Calculated properties

HfO2 in the orthorhombic Pbcn structure with 3.12% La and 3.12% Ta substitution on the cation sublattice, fully relaxed, single Hf30LaTaO64 SQS by r2SCAN+rVV10 → mean Bader charge of La 2.17 e, mean Bader charge of Hf 2.74 e, mean Bader charge of Ta 3.05 e, mean Bader charge of O -1.36 e
amorphous HfO2 on amorphous In3GaZn2O8, added N atom (bonded to 1 H at 1.01 Å, 1 O at 1.43 Å, 1 Zn at 1.94 Å and 1 In at 2.12 Å; 2.0 Å into the amorphous In3GaZn2O8 from the interface) at N on O's site with added H (charge +2; 1.6 Å into the amorphous In3GaZn2O8 from the interface) in a stack by HSE06 ΔSCF (remark: atoms' shifts narrowly missed their lab check; one small model of the interface; includes a wider rearrangement of the stack; a lower structure may be missing) → core-level N 1s binding energy (from the valence band maximum of amorphous In3GaZn2O8, calibrated to one measured line) 397.12 eV
GaN in F-43m, intrinsic stacking fault on (111) by LDA on r2SCAN geometries → fault energy -42.8 mJ/m²
gas-phase DEA pathway from CH3CF2CH3 to the fragment anion CH3⁻ and its neutral counterpart CH3CF2, parent molecule: 2,2-difluoropropane by ωB97M-V//ωB97X-D3(BJ) (remark: not checked against measurements) → thermochemical threshold energy at 0 K 4.05 eV